Crystal	Space group	Case	Theory	Effective mass of electrons [mₑ]
C6Cl6	P21/c	+1% biaxial strain in the (100) plane	r2SCAN+D3(BJ)	0.81
BiLi₆O₈Ta	Fmm2	[010] axis strained uniaxially by -1%	r2SCAN+SOC	1.10